formula  system  theory  remark  shortest interfacial O-Ti bond, adsorbate O to substrate Ti [angstrom]  maximum change in Ru–O bond length upon adsorption [angstrom]
RuO4 adsorbed on TiN(111), with a full layer of O in the places of the next N, and H on one O in three  coverage 1.08 per nm², intact  r2SCAN+rVV10  partly dissociated, with a bond stretched by over 18%; an idealized termination; a bond of the surface opens  1.77  0.327